First-principles data

When Fr2BaNb2O7 in C2/m, no. 12 is calculated with r2SCAN meta-GGA, the electron effective mass m* is 0.85 m₀.

We ran r²SCAN+rVV10 on AgPuBr6 in C2/m, no. 12 and found that its electron effective mass m* is 9.10 m₀.

When Na6VI8 in Fm-3m, no. 225 is calculated with r²SCAN+U+rVV10, the electron effective mass m* is 2.50 m₀.

We ran r²SCAN+rVV10 on CuS3I in P1, no. 1 and found that its electron effective mass m* is 0.75 m₀.

We ran r2SCAN meta-GGA on Ta2Ru3Ge2 in R3m, no. 160 and found that its electron effective mass m* is 0.34 m₀.

We ran r²SCAN+rVV10 on C6H9NO3 in Pca2_1, no. 29 and found that its electron effective mass m* is 7.20 m₀.

When Sr4Sb2O9 in P2_1/c, no. 14 is calculated with r2SCAN meta-GGA, the electron effective mass m* is 0.70 m₀.

We ran r2SCAN meta-GGA on ZnOs2O6 in P42/mnm and found that its electron effective mass m* is 1.40 m₀.

We ran r2SCAN meta-GGA on Cu4PtO5 in P2/m, no. 10 and found that its electron effective mass m* is 3.10 m₀.

When Mn3Cr3Nb2O16 in P1, no. 1 is calculated with r²SCAN+U, the electron effective mass m* is 6.30 m₀.

When elpasolite-type K2NaGaF6 in Fm-3m is calculated with r2SCAN meta-GGA, the electron effective mass m* is 0.56 m₀.

When anticotunnite Cs2Se is calculated with r²SCAN+rVV10, the electron effective mass m* is 0.31 m₀.

When K8OI3Br3 in R-3m, no. 166 is calculated with r²SCAN+rVV10, the electron effective mass m* is 0.48 m₀.

We ran r²SCAN+rVV10 on Rh(NH3)3Cl3 in P2_1/m, no. 11 and found that its electron effective mass m* is 2.70 m₀.

We ran r2SCAN meta-GGA on Fr2Zr(PO4)2 in P-3m1, no. 164 and found that its electron effective mass m* is 1.40 m₀.

When C12H12N4NiO4 in Fddd, no. 70 is calculated with r²SCAN+rVV10, the electron effective mass m* is 6.90 m₀.

We ran r²SCAN+rVV10 on vacancy-ordered double perovskite Cs2TeBr6 and found that its electron effective mass m* is 0.43 m₀.

When CsEuBrCl2 in P4/mbm, no. 127 is calculated with r²SCAN+rVV10, the electron effective mass m* is 0.64 m₀.

We ran r²SCAN+U on Rb2TlNi2F7 in I4/mmm, no. 139 and found that its electron effective mass m* is 2.80 m₀.

When chalcopyrite BeSnAs2 is calculated with r2SCAN meta-GGA, the electron effective mass m* is 0.33 m₀.

When TlCdVBr6 in C2, no. 5 is calculated with r²SCAN+U+rVV10, the electron effective mass m* is 7.30 m₀.

When Cs2LiGaBi2 in Ibam, no. 72 is calculated with r²SCAN+rVV10, the electron effective mass m* is 0.60 m₀.

We ran r2SCAN meta-GGA on PbCd2F6 in C2/m, no. 12 and found that its electron effective mass m* is 0.77 m₀.

When Cs2Hg2Te2S in C2/m is calculated with r²SCAN+rVV10, the electron effective mass m* is 0.34 m₀.

When C10H12N2O5S in P2_1, no. 4 is calculated with r²SCAN+rVV10, the electron effective mass m* is 3.20 m₀.

We ran r²SCAN+rVV10 on K2AgSbS4 in Pnn2, no. 34 and found that its electron effective mass m* is 0.53 m₀.

We ran r²SCAN+rVV10 on KLiPbCl4 in P2_1/m, no. 11 and found that its electron effective mass m* is 1.50 m₀.

When BaGa2Se4 in I422, no. 97 is calculated with r²SCAN+rVV10, the electron effective mass m* is 0.37 m₀.

We ran r²SCAN+rVV10 on K2YPuTe4 in P2/m, no. 10 and found that its electron effective mass m* is 22.00 m₀.

When NaRhBr4 in C2/m, no. 12 is calculated with r²SCAN+rVV10, the electron effective mass m* is 1.30 m₀.

When NaSr2YF8 in I-4m2, no. 119 is calculated with r2SCAN meta-GGA, the electron effective mass m* is 0.56 m₀.

When CsAcGeS4 in P21/m is calculated with r²SCAN+rVV10, the electron effective mass m* is 0.79 m₀.